ferroelectric sodium nitrite, without spin polarization by r2SCAN+U -> density 2.21 g/cm³; vs measured: NaNO2 (Imm2): density 2.168 g/cm³ (given as specific gravity)
ditin trioxide (R-3) by r2SCAN+rVV10 -> formation energy -1.67 eV per atom
Cu$_5$Ag$_4$ (I4/mmm) by DFT-r2SCAN -> volume 14.1 Å³ per atom
G-phase Ta$_6$Co$_{16}$Ge$_7$ by r2SCAN+DMFT at 600 K with a fixed double counting, paramagnetic, with an assumed rate for phonons (remark: with mostly assumed scattering) -> resistivity at 600 K by DMFT 207 μΩ cm, paramagnet's Seebeck coefficient at 600 K by DMFT -12 μV/K
NiSb$_2$O$_4$ (P4$_2$/mbc) by Boltzmann equation in the hybrid HSE06 -> share of the lattice thermal conductivity that is tunnelling between modes at 300 K by the Boltzmann equation in HSE06 10.16 %, mean width of the phonons, as a share of their frequency, in HSE06 at 300 K 2.2 %
La$_3$BiS$_6$ (R-3) by r2SCAN+rVV10 -> volume 29.4 Å³ per atom
Ba2CaTeO6 (Fm-3m) by HSE06, of the electrons alone, at long wavelengths -> birefringence 0.000, refractive index 1.880
MgB (R-3m) by DFT-r2SCAN -> bulk modulus 95 GPa